Computed values

Crystal & Space group & Case & Method & Remark & Relaxed ΔW$_{sep}$ per Pd atom (bulk-to-surface E$_{seg}$, negative if embrittling) [eV] & Relative shift of the relaxed separation work from the pure-crystal value [%] \\
\hline
Ru & P63/mmc & cleavage through a sheet of Pd on Ru sites in the (0001) plane, 3.95 Pd per nm² or 1 per 4 primitive cells of the plane, neutral cell, cut between atomic planes 2.13 Å apart & RPBE on rescaled r²SCAN geometries & the same calculation in r2SCAN missed its lab check & -0.93 & -11.8 \\